r²SCAN+U run on rhombohedral LiV5O7F [R3m] (remark: the magnetic order is undecided) finished: net magnetic moment μ = 0.00 μ_B/atom
r²SCAN run on tetragonal Ba5CAs2 [I-42d] (remark: the magnetic order is undecided) finished: net magnetic moment μ = 0.06 μ_B/atom
r²SCAN run on rhombohedral K2Na2CdSbAs [R3m] finished: net magnetic moment μ = 0.00 μ_B/atom
r²SCAN run on NiFe2S3 [R-3c] finished: net magnetic moment μ = 0.00 μ_B/atom
r²SCAN run on tetragonal BaV2As2 [I4/mmm] finished: net magnetic moment μ = 0.00 μ_B/atom
r²SCAN+rVV10 run on monoclinic Si2Bi2Se [P2_1/m] finished: net magnetic moment μ = 0.00 μ_B/atom
HSE06 run on CuCdO2 [P2/c] (remark: the magnetic order is undecided) finished: net magnetic moment μ = 0.00 μ_B/atom
r²SCAN run on rhombohedral BaIn2RuO6 [R3] (remark: the magnetic order is undecided) finished: net magnetic moment μ = 0.07 μ_B/atom